Computed values

Task: estimate the B3LYP-D4/C-PCM with no outer waters result for Co(OH)(H2O)5²⁺ (aq) (octahedral, S = 0).
Answer: highest vibrational wavenumber in the harmonic approximation 3788 cm-1

Q: What does scalar-relativistic LDA give for the isolated neutral B–C diatomic system (lowest-energy state found, with respect to the isolated atoms) (remark: not checked against measurements)?
A: The energy relative to the separated atoms at R = 1.2 Å is -3.746 eV.

Task: estimate the PBEsol ΔSCF on r2SCAN+rVV10 geometries result for a surface Ni atom (bonded to 4 Si, and to C of the adsorbate; 0.3 Å above the adsorbate-free surface's top heavy atom) beside reacted Cr(CO)6 (split into C5CrO5 (on Ni and Si) and CO (on Ni)) on clean (010)-oriented NiSi surface (Pnma convention, b shorter than a and c) (coverage 0.89 × 10¹⁴ cm⁻²) (remark: its lab check passed, but had no case like this; the thin slab distorts; the surface is metastable, as it has a lower form; other products may be lower).
Answer: Ni 2p3/2 CLS relative to the substrate component -0.37 eV

Task: estimate the harmonic transition-state theory on RPBE//rev-vdW-DF2 result for N2H4* → 2 NH2* on F-precovered Mo(110) (10.7 F/nm²) (slab cell with a surface area of 1.12 nm²) (remark: the layer has a lower arrangement that the search missed; any barrier to entering the layer is left out).
Answer: log10 of the reactive sticking coefficient at 300 °C, neglecting site blocking by the layer -0.5

Q: What does ωB97M-V with measured sublimation enthalpies give for the reaction Rh(EtCp)(chd)(g) + 9/4 CH3CH2OH(g) → Rh(s) + 9/4 CH2CO(g) + 13/2 C2H4(g) (chd: 1,3-cyclohexadiene) (remark: this method missed its lab check)?
A: The enthalpy of reaction at 298 K is 5.56 eV.

Task: estimate the ωB97M-V/SMD//B3LYP-D4 result for the first intermediate in the aqueous cleavage of the Si-C bond of SiF3-CH2SiH3 (a cluster model of SiC or SiCO) by HF2⁻ (3 further explicit waters, etchant at 1 mol/L, associative path; at this point: adduct).
Answer: bond order (Wiberg) of the Si–C linkage to the departing fragment 0.76, IAO net charge q(Si) of the central atom 1.95 e and partial charge on the leaving carbon from intrinsic atomic orbital analysis -1.13 e

Task: estimate the PBEsol result for anti-site disordering in ruthenium aluminide (#221) (long-range order parameter S = 0.91, with 1 fully ordered and 0 fully disordered) (remark: run without spin, though such a defect may be magnetic).
Answer: N(EF) 0.80 states/(eV atom) and excess energy per atom over the defect-free crystal 0.051 eV per atom

Task: estimate the r2SCAN + spin-orbit coupling result for Ni3Zr2Si4 (#64) (geometry optimized at the r²SCAN level, axis convention a < c < b).
Answer: ballistic conductance per unit area across the (111) plane 0.408 ×10¹⁵ S/m²

Q: What does HSE06 give for Sn_Ga with added H near the a-Al2O3/a-InGa3Zn2O8 interface (0.7 Å deep in a-InGa3Zn2O8, measured from interface 1) (remark: one site in one model)?
A: The total spin moment in charge state 0 is 0.00 μ_B.

Q: What does HSE06 on r2SCAN geometries give for a Ga atom (bonded to 4 O; 3.09 Å from the defect) at an O vacancy (charge 0; the missing O was bonded to 1 Ga and 2 Zn; nearest metals Ga at 1.4 Å, Zn at 1.6 Å, Zn at 2.2 Å, Ga at 3.1 Å and Ga at 3.5 Å) in amorphous oxide of Ga and Zn in the atomic ratio 1:1 (remark: such values missed their lab check; a learned potential made the glass)?
A: The ⁷¹Ga C_Q is 17.8 MHz.

Task: estimate the r2SCAN+rVV10 result for the band of the Ga-O stretch of OH bonded to Ga (mixed with the torsion of OH bonded to Ga; motion of the slab's own bonds; 10 modes per cell) on GaN(0001) with a full mixed monolayer on the first-layer Ga atoms (75% OH, 25% H2O) (1.0 nm² surface cell) (remark: the slab has an unscreened polarization field).
Answer: mean harmonic wavenumber weighted by IR intensity 600 cm-1 and harmonic wavenumber with deuterium substituted for hydrogen 561 cm-1

Task: estimate the r2SCAN+rVV10 result for wurtzite AlN doped with 16.7% B on the cation sites ((0001) film, +2% biaxial strain, one Al40B8N48 SQS, single-domain) (remark: not checked against measurements).
Answer: C11 382 GPa, C12 120 GPa, C13 116 GPa, C33 355 GPa and C44 132 GPa

Q: What does HSE06 on r2SCAN geometries give for a Ga atom (neighbours O at 1.83, 1.87 and 1.88 Å; H at 1.66 Å; nearest metal Ga at 2.95 Å; 1.66 Å from the defect) at an O vacancy holding one H (charge 0; as H on metal; the missing O was bonded to 1 In, 1 Ga and 2 Zn; nearest metals Ga at 1.9 Å, Zn at 2.0 Å, In at 2.2 Å, Zn at 2.7 Å and Ga at 3.5 Å) in a-InGaZnO4 (low density, 5.53 g/cc) (remark: a learned potential made the glass; it may ionize in a larger cell; this form is never the stable one in HSE06)?
A: The site-projected s spin magnetisation (PAW sphere) is 0.006 electrons, the atomic p spin population (PAW sphere) is 0.008 electrons and the d-orbital spin population in the atom's PAW sphere is 0.002 electrons.

Q: What does ωB97M-V//ωB97X-D3(BJ) give for the gas-phase dissociation HfOI2⁻ → HfI2 + O⁻ (remark: not checked against measurements; spin-contaminated)?
A: The fragmentation energy at 0 K is 8.12 eV.

Q: What does r2SCAN ΔSCF give for an O atom (neighbours Ga at 1.84 Å (which has 3 O), Ga at 1.89 Å (4 O), Zn at 2.01 Å (4 O); 1.87 Å from the defect) at an O vacancy holding one H (charge -1; as H on metal; the missing O was bonded to 3 Ga; nearest metals Ga at 1.4 Å, In at 2.1 Å, Zn at 2.4 Å, Ga at 3.3 Å and Ga at 3.4 Å) in amorphous multicomponent oxide with In, Ga and Zn cations in a mole ratio of 1:3:2 (remark: not checked against measurements; a learned potential made the glass; metals trap two of the electrons, and in HSE06 such forms are almost never as stable as charge +1; without the cell's charged background, about 0.2 eV higher per unit of positive charge)?
A: The O 1s XPS binding energy shift vs. the mean over O atoms in the defect-free film is -0.48 eV.

Q: What does r2SCAN give for the N_i–Ge_Si complex in silicon-I (charge 0, Cs symmetry, local vibrational mode: the 3rd highest of 3 found about its light atoms, mostly of atoms other than the defect's N) (remark: further local modes may be missing; less sure, as it changed much in a smaller cell)?
A: The harmonic frequency ω is 527 cm-1.

Task: estimate the ωB97M-V//ωB97X-D3(BJ) result for the process IrHF2(g) + e⁻ → IrHF(g) + F⁺(g) + 2e⁻ (remark: not checked against measurements; a ground state's spin is unsure).
Answer: 0 K thermochemical threshold energy 22.12 eV

Q: What does HSE06 on r2SCAN geometries give for an O atom (bonded to 3 In and 1 Zn; 3.04 Å from the defect) at an O vacancy (charge 0; the missing O was bonded to 3 In and 1 Ga; nearest metals Ga at 1.8 Å, In at 2.0 Å, In at 2.4 Å, In at 2.5 Å and Ga at 3.5 Å) in amorphous multicomponent oxide with In, Ga and Zn cations in a mole ratio of 2:1:2 (remark: such values missed their lab check; a learned potential made the glass)?
A: The ¹⁷O C_Q is 3.33 MHz.

Q: What does ωB97M-V/SMD//B3LYP-D4 with no outer waters and a literature proton hydration energy give for the reaction [SnCl3(OH)(H2O)2] + Cl⁻ + H⁺ ⇌ [SnCl4(H2O)2] + H2O in aqueous solution (remark: not checked against measurements, and ωB97M-V/SMD's mean absolute error on binding constants is 8.1 log units)?
A: The decimal logarithm of the equilibrium constant K at 25 °C is 4.9 and the standard Gibbs free energy change for the reaction at 25 °C is -28.1 kJ mol⁻¹.

Q: What does one-shot HSE06 on r2SCAN+rVV10 orbitals and geometries give for a free-standing (111) film of 8 cation layers cut from polar orthorhombic (Pca21) ZrO2 (polar axis c, with 4 H2O taken up on each face per 46 Å² cell) (remark: this method missed its lab check; some molecules are loosely bound and turn easily; sensitive to the arrangement of H; the k-mesh can miss a band edge)?
A: The bulk-referenced IP on the positive side of the polarization is 5.37 eV and the IE from the bulk valence band edge (P⁻ face) is 9.59 eV.

Q: What does rev-vdW-DF2 on r2SCAN+rVV10 geometries give for W single atom on free-standing 1L 1H-MoS2 with three S column vacancies about one ring (remark: the same calculation in r2SCAN+rVV10 missed its lab check; a lower state that displaces an atom of the sheet isn't counted)?
A: The binding strength at the deepest site, measured from the isolated atom (positive if bound) is 7.90 eV and the most favorable site energy, adatom on the perfect sheet as reference is -5.76 eV.

Q: What does r2SCAN + a Boltzmann size-effect model give for filled Re3B-type V3PN (single-crystalline, (111) top surface, I ∥ [1-10], specularity parameter p = 0 at all surfaces) (remark: not checked against measurements; its bulk resistivity comes from a calculation that missed its lab check; the mean free path is too short for Boltzmann transport to be reliable)?
A: The film resistivity ρ at t = 5 nm, T = 295 K is 110 μΩ-cm, the film resistivity ρ at t = 10 nm, T = 295 K is 99.8 μΩ-cm and the film resistivity ρ at t = 20 nm, T = 295 K is 94.9 μΩ-cm.

Task: estimate the RPBE//r2SCAN+rVV10 result for the ligand transfer F* + SiCl2(CH3)2 → Cl* + SiFCl(CH3)2, which hands Cl to a top Al atom (originally bonded to 5 F) on AlF3 (amorphous) (1.39 nm² supercell) (remark: r2SCAN+rVV10 missed its lab check on barriers; a higher saddle may lie on the way; one site of one small amorphous model; the barrier may be largely the molecule's release from another site).
Answer: ΔE‡ relative to the adsorbed state 1.22 eV, TS energy relative to separated reactants 1.02 eV and activation energy of the reverse reaction, measured from the adsorbed products 0.66 eV

Q: What does transition-state theory on r2SCAN+rVV10 give for the reaction [C2H2N3]H* + HfCl4 → [C2H2N3]HfCl3* + HCl at a full inhibitor layer of 1,2,4-triazole (bound by triazole → C2H3N3*; 3.8 per nm²) on bare Ru(0001) (1.57 nm² cell, gas at 10 Pa) (remark: not checked against measurements; from a constrained structure, not a true saddle; the true top may be higher; with estimated vibrations)?
A: The log10 of the net rate per site in s⁻¹ at 150 °C, ignoring competing reactions is -7.2, the log10 of the net rate per site in s⁻¹ at 250 °C, ignoring competing reactions is -3.3 and the log10 of the net rate per site in s⁻¹ at 350 °C, ignoring competing reactions is -0.7.

Q: What does ωB97M-V//ωB97X-D3(BJ) give for bond cleavage in isolated Ti(NH2)2⁻ giving Ti(NH2) + NH2⁻ (remark: not checked against measurements)?
A: The fragmentation energy at 0 K is 3.79 eV.

Q: What does RPBE give for Al on the Ni site at the Σ11 (113)[1-10] symmetric tilt grain boundary in fluorite NiSi2 (1 solute atom per 0.72 nm²) (remark: not checked against measurements)?
A: The min E_seg vs. substitutional solute in bulk NiSi2 (E_seg < 0: segregation favored) is -0.47 eV.

Task: estimate the CCSD(T)//ωB97X-D3(BJ) result for dissociative attachment of a free electron to an isolated SeBr molecule to form Se⁻ and Br (remark: not checked against measurements).
Answer: 0 K thermochemical threshold energy 0.25 eV

Task: estimate the DD-RSH-CAM result for As_Ca in calcium fluoride (#225) (remark: a charge may not be stable; the host's gap may be too wide).
Answer: (+/0) CTL above the VBM 8.78 eV, (+/0) CTL below the CBM 4.56 eV, (0/-) CTL above the VBM 8.88 eV and (0/-) CTL below the CBM 4.47 eV

Q: What does r2SCAN+rVV10 give for wurtzite Ga0.75Sc0.25N with In on 2.08% of the cation sites (stress-free, one quasi-random Ga35Sc12InN48 cell, lowest unconstrained path found for polarization reversal in 48 formula units)?
A: The volume per cation at the transition state is 24.51 Å³, the c/a ratio at the saddle point is 1.578 and the computed bandgap (at the transition state) is 2.4 eV.

Task: estimate the r2SCAN+rVV10 result for antipolar Pbca-HfO2 with 18.8% of the host cations replaced by lanthanum and 4.69% of the oxygen sites left vacant to compensate (zero external stress, random alloy modelled by one Hf26La6O61 SQS) (remark: not checked against measurements; the antipolar phase is strongly distorted).
Answer: shortest pseudocubic lattice parameter 5.118 Å, second-longest pseudocubic lattice parameter 5.160 Å and maximum pseudocubic lattice parameter 5.294 Å

Q: What does r2SCAN on r2SCAN+rVV10 geometries give for a C atom (bonded to 2 F and C) of intact adsorbed hexafluorobutadiene on clean (001)-oriented C54 TiSi2 surface (coverage 0.64 × 10¹⁴ cm⁻²) (remark: the thin slab distorts; the surface is metastable, as it has a lower form; at best metastable, as a reacted form is lower)?
A: The C Bader charge (ground state) is 1.01 e, the final-state Bader charge of C, including the core-hole charge is 0.24 e and the Bader electrons gained by the adsorbate upon core-hole creation (overestimates the charge transfer) is 1.02.

Q: What does HSE06-D3(BJ)//r2SCAN+rVV10 give for the reaction O-H* + Mo(NMe2)4 → O-Mo(NMe2)3* + HNMe2 (Mo(NMe2)4 = tetrakis(dimethylamido)molybdenum) at a full inhibitor layer of acetylacetone (enol) (bound by Hacac + OH* → C5H7O2* + H2O; 3.6 per nm²), less one molecule per cell, on amorphous Al2O3 with 7.2 OH per nm² (1.11 nm² cell) (remark: not checked against measurements; one patch of a glass that a learned potential made; the slab has a lower form)?
A: The TS energy relative to separated reactants is 1.38 eV, the ΔE‡ (from the adsorbed state) is 2.17 eV, the TS energy on the inhibited surface relative to that on the uninhibited surface, each at its best site is 2.40 eV, the ΔE, separated reactants → adsorbed products is 0.81 eV and the reaction energy including product desorption, relative to the separated reactants is 1.30 eV.